Computed values

## AlBeF$_{7}$Mg in P2$_{1}$/c, no. 14
hybrid DFT (HSE06) results
calculated least direct gap: 9.39 eV
density: 2.04 g/cm³
energy above competing phases: 48 meV/atom

## AlGaMgTe$_{4}$ in I-4, no. 82
DFT (r2SCAN) results
calculated least direct gap: 2.31 eV